DFT results

compound & case & theory & remark & highest overall climb for the wall to pass the defect (easier direction) [eV] & highest overall climb for the wall to pass the defect (harder direction) [eV] \\
\hline
Al_Hf + V_O complex at the (010)-plane 180° domain wall in Pca2₁ orthorhombic HfO2 & with the tetragonal pattern kept and the polar layers in register, charge +1, defect at (0, 0, 0) and (-0.25, -0.25, 0.25) of the non-polar parent's cell, 3-fold O site, one defect per 53 Å² of wall, wall moving with oxygen staying in its cation tetrahedron & r2SCAN+rVV10 & not checked against measurements; the wall slides freely from some places; uncorrected for its images' field, which can attract the wall & 1.511 & 1.567 \\
interstitial O at the 180° domain wall on (010) in polar orthorhombic (Pca21) Hf0.5Zr0.5O2 & with the tetragonal pattern kept and the polar layers in register, cations ordered in planes that alternate along c, charge -2, defect at (0, 0, 0.5) of the non-polar parent's cell, one defect per 53 Å² of wall, wall moving with oxygen staying in its cation tetrahedron & r2SCAN on r2SCAN+rVV10 geometries & not checked against measurements; the defect partly reverses its neighbours; the defect changes its form as the wall passes; a layer can be half reversed, so the wall's places are only nominal; the extra O can hold its layer partly reversed; the wall slides freely from some places; uncorrected for its images' field, which can attract the wall & 0.486 & 0.542 \\
polar orthorhombic Pca2₁ HfO2 with an O vacancy at the 180° domain wall on (100) & with the tetragonal pattern reversed and the polar layers in register, charge +2, defect at (0.25, 0.25, 0.25) of the non-polar parent's cell, 4-fold O site, one defect per 51 Å² of wall, wall moving with oxygen crossing the cation plane & r2SCAN+rVV10 & not checked against measurements; the wall slides freely from some places; uncorrected for its images' field, which can attract the wall & 0.432 & 0.435 \\
Sc_Al–V_N pair at the 180° (10-10) DW in wurtzite-phase AlN & the zigzag inversion boundary IDB*, charge +1, defect at (0.333, 0.667, 0) and (-0.333, 0.333, 0) of the non-polar parent's cell, one defect per 93 Å² of wall, wall moving held flat & r2SCAN+rVV10 & not checked against measurements; uncorrected for its images' field, which can attract the wall & 3.422 & 3.460 \\